Simulation summary

crystal, system, functional, remark, isotropic ¹⁷O hyperfine coupling [MHz], principal ¹⁷O hyperfine value (smallest in size) [MHz], principal ¹⁷O hyperfine value (middle in size) [MHz], principal ¹⁷O hyperfine value (largest in size) [MHz]
a-InGaZnO4 at a low density of 4.75 g/cm³, "O atom (neighbours Ga at 1.81 Å (which has 3 O), Zn at 1.94 Å (4 O), In at 2.13 Å (5 O); 3.21 Å from the defect) at an O vacancy holding two H (charge +1; as H2; the missing O was bonded to 2 In, 1 Ga and 1 Zn; nearest metals Zn at 2.2 Å, Ga at 2.3 Å, In at 2.6 Å, In at 2.6 Å and Ga at 3.2 Å)", LAK on r2SCAN geometries, not checked against measurements; a learned potential made the glass; this form is never the stable one in HSE06, -30.6, -21.7, -22.0, -48.2